We ran r²SCAN on r²SCAN+rVV10 geometries on a Mo atom (bonded to O and 4 Cl, and to O of the surface) of intact adsorbed MoOCl4 on bare monoclinic-phase HfO2 (-111) substrate (surface coverage 0.76 nm⁻²) (remark: less sure, as electrons probably drifted into a level that the hole pulls down) and found that its Bader charge of Mo (with the core hole, counting its charge) is 2.13 e and its adsorbate's gain of Bader electrons with the core hole (which overstates the charge transfer) is 0.52. When a surface Mo atom (bonded to O and 10 Mo, and to Co of the adsorbate; 1.1 Å below the adsorbate-free surface's top heavy atom) beside reacted dicobalt hexacarbonyl tert-butylacetylene (rearranged) on (110) surface of molybdenum with a 2×1 superstructure of oxygen in threefold hollows at half-monolayer coverage (surface coverage 0.55 nm⁻²) is calculated with r²SCAN on r²SCAN+rVV10 geometries (remark: other products may be lower), the Bader charge of Mo (ground state) is 0.41 e and the Bader charge of Mo (with the core hole, counting its charge) is -0.04 e.